Crystal; Space group; Theory; Result
Sr₃Pd₂Ag₂Ge₄; Immm; r²SCAN; "450 nm reflectance 43 %; 550 nm reflectance 49 %; 633 nm reflectance 45 %; 650 nm reflectance 46 %"
lithiomarsturite (LiCa₂Mn₂Si₅O₁₄(OH)); -; r²SCAN+U; "logarithmic volume derivative of the magnetic moment 0.02; bulk modulus B 99.0 GPa"
V₂PTe₂; R-3m; r²SCAN+SOC; "magneto-crystalline anisotropy energy density K_MCA 0.48 MJ/m³; magnetic anisotropy ΔE 0.16 meV per magnetic atom"
BeAl₂S₄; I-42m; r²SCAN; "in-plane electron effective mass m*ab 0.35 m_0; electron effective mass along c 0.65 m_0"
Ba₂SbCl; Pnma; r²SCAN+rVV10; "average QTAIM atomic volume of Ba 30.1 Å3; average QTAIM atomic volume of Sb 60.6 Å3; average QTAIM atomic volume of Cl 35.7 Å3"
Rb₂Ag₃Cl₅; C2/m; r²SCAN+rVV10; "E_hull 3 meV/atom; cohesive energy of the solid 3.09 eV per atom; crystal density 4.33 g/cm³"
Na₄OIBr; I4mm; r²SCAN; "electron density-of-states effective mass 0.32 m_0; effective DOS Nc (T = 300 K) 4.6e+18 cm^-3; energy separation between the two lowest conduction bands 1.83 eV; hole eff. mass 6.3 m_0; m*_DOS,h 10 m_0; NV (300 K) 8.5e+20 cm^-3"
Sc₂H; Pna2₁; r²SCAN; heat of formation -0.36 eV per atom